formula  space group  system  theory  result
nickel (Ni)  Fm3̄m  in tension along [110], other stresses relaxed  DFT (PBEsol)  shortest Ni-Ni distance (among the unstrained crystal's neighbours, at the highest stress) 2.44 Å; longest Ni-Ni distance (among the unstrained crystal's neighbours, at the highest stress) 2.66 Å
Σ21 (111) twist grain boundary in fluorite NiSi2  -  -  DFT (r2SCAN)  shortest Ni-Ni distance 3.48 Å; shortest Ni-Si distance 2.20 Å; shortest Si-Si distance 2.30 Å
NiSi  Pnma  MnP-type structure, axes b < a < c, in compression along [010], other stresses relaxed  DFT (r2SCAN)  shortest Ni-Ni distance (among the unstrained crystal's neighbours, at the highest stress) 2.68 Å; longest Ni-Ni distance (among the unstrained crystal's neighbours, at the highest stress) 2.69 Å; shortest Ni-Si distance (among the unstrained crystal's neighbours, at the highest stress) 2.27 Å; longest Ni-Si distance (among the unstrained crystal's neighbours, at the highest stress) 2.38 Å; shortest Si-Si distance (among the unstrained crystal's neighbours, at the highest stress) 2.61 Å; longest Si-Si distance (among the unstrained crystal's neighbours, at the highest stress) 2.61 Å